compound	case	theory	remark	result
rhodium interstitial in amorphous Ni$_{60}$Nb$_{40}$	relaxed from the largest voids, site-averaged	PBEsol on r2SCAN geometries	the same calculation in r2SCAN missed its lab check; a learned potential made the glass; other atoms move most in some hops; single hops understate the barrier to diffusion	barrier of the easiest single hop 1.29 eV
platinum interstitial in amorphous Ta$_4$N$_5$	relaxed from the largest voids, site-averaged	PBEsol on r2SCAN geometries	the same calculation in r2SCAN missed its lab check; a learned potential made the glass; other atoms move most in some hops; some hops end in hardly any well; single hops understate the barrier to diffusion	barrier of the easiest single hop 1.46 eV; solution energy at the easiest hop's saddle (against bulk Pt) 1.57 eV